Simulation summary

Sr4MgZnSb4 in No. 8, +1.5% equibiaxial strain in (001), other strain components zero; DFT (PBEsol); electron effective mass 0.29 electron masses
RuCu2O2F4 in No. 12; SevenNet-0 (machine-learned potential); formation energy -1.25 eV per atom